Simulation summary

We ran r2SCAN+rVV10 on a shorted capacitor of polar (Pca21) HfO2 (001) between RuAl(110) electrodes (8 cation planes thick, CsCl-type RuAl strained to fit the film, abrupt single-domain model, polarization counted from cubic fluorite, polarized from bottom to top, with one O moved from the film's outermost layer into the electrode at the top interface, one per 79 Å², neutral cell, planes counted from the interface that the polarization points away from) (remark: not checked against measurements) and found that its average atoms-in-molecules (AIM) charge per cation in cation layer 1 is 2.48 e, its average atoms-in-molecules (AIM) charge per cation in cation layer 2 is 2.65 e, its average atoms-in-molecules (AIM) charge per cation in cation layer 3 is 2.65 e, its average atoms-in-molecules (AIM) charge per cation in cation layer 4 is 2.65 e, its average atoms-in-molecules (AIM) charge per cation in cation layer 5 is 2.66 e and its average atoms-in-molecules (AIM) charge per cation in cation layer 6 is 2.66 e.
When a shorted capacitor of wurtzite Al0.67Sc0.33N (0001) on Mo(110) and under Ti-ended TiN(111) (8 cation planes thick, ordered alloy with zigzag chains of the rarer cation, bcc Mo and rock-salt TiN strained to fit the film, abrupt single-domain model, polarized away from the top interface, planes counted from the interface that the polarization points away from) is calculated with r2SCAN+rVV10 (remark: not checked against measurements; the top electrode is strained by up to 5.6%), the average atoms-in-molecules (AIM) charge per cation in cation layer 1 is 2.14 e, the average atoms-in-molecules (AIM) charge per cation in cation layer 2 is 2.23 e, the average atoms-in-molecules (AIM) charge per cation in cation layer 3 is 2.23 e, the average atoms-in-molecules (AIM) charge per cation in cation layer 4 is 2.23 e, the average atoms-in-molecules (AIM) charge per cation in cation layer 5 is 2.22 e and the average atoms-in-molecules (AIM) charge per cation in cation layer 6 is 2.23 e.